Simulation summary

HSE06//r2SCAN+rVV10 gives a rearranged form of bare monoclinic HfO2(001), after replacing 0.9 O per nm² by S (1.05 nm² cell) a valence band edge of the top half of the slab, referenced to the vacuum level of -7.71 eV and a conduction band edge of the slab's upper half on the absolute (vacuum) scale of -3.04 eV.
HSE06//r2SCAN+rVV10 predicts that the clean (10-10) surface of AlN following HCl adsorption to a coverage of 4.3 molecules/nm² (0.93 nm² cell) has a valence band edge of the top half of the slab, referenced to the vacuum level of -8.06 eV and a conduction band edge of the slab's upper half on the absolute (vacuum) scale of -3.00 eV.
r2SCAN+rVV10 gives bixbyite-type In2O3(111) prehydroxylated with 3.4 OH/nm² in bridge sites, after uptake of 4.5 HF/nm² (1.78 nm² cell) (remark: a rebuilt layer, which a real surface needn't reach) a valence band edge of the top half of the slab, referenced to the vacuum level of -7.02 eV and a conduction band edge of the slab's upper half on the absolute (vacuum) scale of -5.06 eV.
HSE06//r2SCAN+rVV10 predicts that the clean (100) surface of MgO following HBr adsorption to a coverage of 2.8 molecules/nm² (1.41 nm² cell) (remark: a rebuilt layer, which a real surface needn't reach) has a valence band edge of the top half of the slab, referenced to the vacuum level of -7.27 eV and a conduction band edge of the slab's upper half on the absolute (vacuum) scale of -2.29 eV.
r2SCAN+rVV10 predicts that H-terminated Si(110) (one H per top Si atom) with 0.8 HF per nm² adsorbed (1.25 nm² cell) (remark: a rebuilt layer, which a real surface needn't reach; this method missed its lab check on level shifts) has a valence band edge of the top half of the slab, referenced to the vacuum level of -5.14 eV and a conduction band edge of the slab's upper half on the absolute (vacuum) scale of -3.88 eV.
r2SCAN+rVV10 gives initially bare wurtzite ZnO(10-10), after adsorbing 8.9 HF per nm² (1.34 nm² cell) (remark: a rebuilt layer, which a real surface needn't reach) a valence band edge of the top half of the slab, referenced to the vacuum level of -7.00 eV and a conduction band edge of the slab's upper half on the absolute (vacuum) scale of -5.19 eV.
HSE06//r2SCAN+rVV10 predicts that a rearranged form of amorphous Al2O3 with F, after adsorbing 0.9 HF per nm² (1.11 nm² cell) (remark: a rebuilt layer, which a real surface needn't reach; one patch of a glass that a learned potential made) has a valence band edge of the top half of the slab, referenced to the vacuum level of -9.74 eV and a conduction band edge of the slab's upper half on the absolute (vacuum) scale of -3.17 eV.
r2SCAN+rVV10 gives a rearranged form of bare β-Ga2O3(010), after adsorbing 2.9 HBr per nm² (1.37 nm² cell) a valence band edge of the top half of the slab, referenced to the vacuum level of -7.39 eV and a conduction band edge of the slab's upper half on the absolute (vacuum) scale of -4.18 eV.
HSE06//r2SCAN+rVV10 predicts that a reorganized amorphous Si3N4 surface with NH2 and NH terminations after HF adsorption to a coverage of 6.9 nm⁻² (1.16 nm² cell) (remark: a rebuilt layer, which a real surface needn't reach; one patch of a glass that a learned potential made) has a valence band edge of the top half of the slab, referenced to the vacuum level of -6.72 eV and a conduction band edge of the slab's upper half on the absolute (vacuum) scale of -1.24 eV.
r2SCAN+rVV10 predicts that a rearranged form of amorphous InGaZnO4 with OH, after replacing 6.9 OH per nm² by Br (1.16 nm² cell) (remark: a rebuilt layer, which a real surface needn't reach; one patch of a glass that a learned potential made) has a valence band edge of the top half of the slab, referenced to the vacuum level of -7.18 eV and a conduction band edge of the slab's upper half on the absolute (vacuum) scale of -5.39 eV.
r2SCAN+rVV10 predicts that Si0.5Ge0.5(100)-(2×1), with one H on each dimer atom, after replacing 3.3 H per nm² by I (1.23 nm² cell) (remark: one random arrangement of the alloy; this method missed its lab check on level shifts) has a valence band edge of the top half of the slab, referenced to the vacuum level of -5.80 eV and a conduction band edge of the slab's upper half on the absolute (vacuum) scale of -4.39 eV.
r2SCAN+rVV10 gives 4H-SiC(0001), with one H on each top Si atom, after adsorbing 6.1 HCl per nm² (0.98 nm² cell) (remark: a rebuilt layer, which a real surface needn't reach; on the hexagonally stacked one of this polytype's two terraces; this method missed its lab check on level shifts) a valence band edge of the top half of the slab, referenced to the vacuum level of -6.13 eV and a conduction band edge of the slab's upper half on the absolute (vacuum) scale of -3.48 eV.